Simulation summary

[r2SCAN+rVV10] Ti3AlC(100) [Pm-3m] on top of AlTaO4(010) [Pbcn]: minimum interfacial distance = 2.02 Å, interfacial dipole shift = 1.07 eV